Computed values

| Crystal | Case | Theory | Remark | Result |
|---|---|---|---|---|
| clean a-InGaZnO$_4$ slab | Cl atom (bonded to 2 Zn of the surface) of reacted SiMe3Cl (split into C3H9Si (on O) and Cl (on Zn)), coverage 0.86 per nm² | HSE06 ΔSCF on r2SCAN+rVV10 geometries | its lab check passed, but had no case like this; one small patch, and a learned potential made the glass; other products may be lower | binding energy E$_b$ of the chlorine 2p3/2 level with respect to the vacuum level of the surface without adsorbates (calibrated to one measured line) 204.70 eV |
| a 4-atom Au cluster on α-cristobalite SiO2(101) with 4.9 F per nm² | lowest flat-lying form | r2SCAN+rVV10 | the flat form isn't level | shortest Au-Au distance in the cluster 2.57 angstrom; nearest-neighbour distance to surface F 2.54 angstrom; Bader charge transfer from the cluster to the support (positive when the cluster loses electrons) 0.06 e; Σm_Hirshfeld over the cluster atoms (spin only) 0.0 μ_B; E$_{adh}$, frozen free-cluster reference (positive = bound) 0.80 eV |